Computed values

r²SCAN gives Al1 Cs2 F6 Rb1 (space group Fm-3m) (remark: without LO-TO splitting) an ω_max(Γ) of 562 cm⁻¹.